formula & symmetry & system & theory & remark & result \\
\hline
CaNi2P2 & I4/mmm & - & HSEsol & - & computed band gap 0.00 eV \\
Al1 Na1 Si1 & P$\bar{6}$m2 & - & WC & - & energy of formation 0.03 eV per atom \\
As1 B4 N2 P1 & R3m & -1% uniaxial strain along [0001] & PET-MAD-S 1.6 (machine-learned potential) & - & volume 9.1 Å³ per atom \\
LaGaSe2 & P21 & +1% biaxial strain in the (001) plane & HSE06 hybrid DFT & - & computed smallest direct gap 1.301 eV; energy relative to the unstrained cell 1.873 meV/atom; mean in-plane stress, positive in tension 1.183 GPa \\
Ca2 Sr1 Zn1 & P4/mmm & - & HSE12s & - & volume 37.6 Å³ per atom \\
TaWMo3 & I4mm & - & DFT (PBEsol) & - & density of states within about 0.2 eV of the Fermi level 0.387 states/eV per atom; shear modulus (Hill average) 130.6 GPa; Young's modulus (Hill average) 338.4 GPa; elastic constant C11 495.6 GPa; elastic constant C12 169.2 GPa; elastic constant C13 167.2 GPa \\
Mn1 Si2 V1 & F$\bar{4}$3m & - & rSCAN & doubtful & density of states within about 0.2 eV of the Fermi level 0.624 states/eV per atom; mean Fermi velocity 3.521 10⁵ m/s; spin polarisation near the Fermi level 44.77 %; largest spin moment on one atom 2.569 μB \\
Be1 Te4 Zn3 & R3m & +6.75% shear strain between [1-100] and [0001] & SCAN & - & computed smallest direct gap 1.747 eV \\
manganese telluride & Cmc2$_{1}$ & +2.4% biaxial strain in the (100) plane & DD-RSH-CAM & - & net moment 0.00 μB per atom \\
La2 Se1 Sn1 & R$\bar{3}$m & - & DFT (PBEsol) & without LO-TO splitting & top optical phonon 151 cm⁻¹ \\
AuBiOTe & Cmme & - & HSE06 hybrid DFT & - & volume 21.7 Å³ per atom \\
C1 Fe1 Y2 Zn1 & P4/mmm & +3.6% uniaxial strain along [110], other dimensions held & DFT (PBEsol) & - & lowest optical phonon at the zone centre (negative if imaginary) 42.45 cm⁻¹ \\
Ba4Mg2BiAsSb2 & Pm & - & PET-MAD-S 1.6 (machine-learned potential) & - & volume 37.1 Å³ per atom \\
MgZn3S2Se2 & Fmm2 & on the lattice of MgCd3S2Se2 & DFT (PBEsol) & - & lowest optical phonon at the zone centre (negative if imaginary) 75.98 cm⁻¹ \\
Mo1 Nb1 Si6 Ta1 & P2 & - & PET-MAD-S 1.6 (machine-learned potential) & - & volume 14.0 Å³ per atom \\
Br1 Cl1 Pb3 S2 & Cm & - & r2SCAN meta-GGA & - & mean distance from Br to its 4 nearest neighbours 3.190 Å; mean distance from Cl to its 4 nearest neighbours 3.091 Å \\